Computed values

crystal; case; theory; remark; net growth per cycle (GPC) of Ru at 400 °C [atoms/nm²]
thermal ALD of Ru on Ru(0001) from Ru(Me-amd)2(CO)2, then NH3; doses: 10 Pa for 2 s then 100 Pa for 10 s, with 5 s purges, Me-amd: N,N'-dimethylacetamidinate; a mean-field microkinetic model on optB88-vdW//rev-vdW-DF2 (worse than guessing on published processes); "this model missed its lab check; the model has no sink for the precursor's carbon, so any that stays limits growth; self-limited growth"; 3.5